Simulation summary

Compound; Symmetry; Case; Functional; Result
KMgAgTe2; I-4m2; -; DFT-HSE06; max. Γ phonon freq. (computed cell) 253.2 cm-1
manganese(II) carbodiimide; P-6m2; cell parameters taken from FeCN2; DFT-r2SCAN; "max. Γ phonon freq. (computed cell) 2289 cm-1; maximum atom-resolved spin moment 4.229 Bohr magnetons"
SrLaF5; C2/c; -; DFT-r2SCAN; max. Γ phonon freq. (computed cell) 424.9 cm-1
beryllium monoxide; F-43m; -; DFT-PBEsol; max. Γ phonon freq. (computed cell) 915.0 cm-1